Simulation summary

Q: What does PBE give for RbBi2F7 (space group Cmm2)?
A: The crystal density is 5.42 g/cm3, the energy above the lowest-energy combination of other phases is -1 meV atom⁻¹ and the crystal binding energy relative to isolated atoms is 3.92 eV atom⁻¹.

Task: estimate the r2SCAN+rVV10 result for GeAs2Te4 (space group #166).
Answer: crystal density 6.32 g/cm3, energy above the lowest-energy combination of other phases 22 meV atom⁻¹ and crystal binding energy relative to isolated atoms 2.89 eV atom⁻¹
Measurements on it find a density of 6.26 g/cm³ (trigonal, X-ray density).

Task: estimate the r2SCAN result for YMgRh4 (space group F-43m).
Answer: crystal density 8.67 g/cm3, energy above the lowest-energy combination of other phases 1 meV atom⁻¹, crystal binding energy relative to isolated atoms 5.15 eV atom⁻¹ and density of states at the Fermi energy 0.64 per eV per atom

Task: estimate the r2SCAN result for InGaS2 (space group P63mc).
Answer: crystal density 4.14 g/cm3, energy above the lowest-energy combination of other phases 37 meV atom⁻¹ and crystal binding energy relative to isolated atoms 3.49 eV atom⁻¹

Q: What does r2SCAN give for NbRu2Zn (space group Fm-3m)?
A: The crystal density is 10.32 g/cm3, the crystal binding energy relative to isolated atoms is 5.45 eV atom⁻¹ and the density of states at the Fermi energy is 0.821 per eV per atom.

Task: estimate the r2SCAN result for SrMg3Tl (space group P4/nmm).
Answer: crystal density 4.41 g/cm3, energy above the lowest-energy combination of other phases 0 meV atom⁻¹, crystal binding energy relative to isolated atoms 2.04 eV atom⁻¹ and density of states at the Fermi energy 0.28 per eV per atom

Task: estimate the PBEsol result for La3BN (space group #63).
Answer: crystal density 6.87 g/cm3 and density of states at the Fermi energy 0.98 per eV per atom

Task: estimate the r2SCAN+rVV10 result for Rb4BeP2 (space group #166).
Answer: crystal density 2.77 g/cm3, energy above the lowest-energy combination of other phases -62 meV atom⁻¹ and crystal binding energy relative to isolated atoms 2.53 eV atom⁻¹